According to SOGGA, Al1 C2 Ga1 Ta4 (P-6m2, no. 187) has a density of states within about 0.2 eV of the Fermi energy of 0.345 states/eV per atom.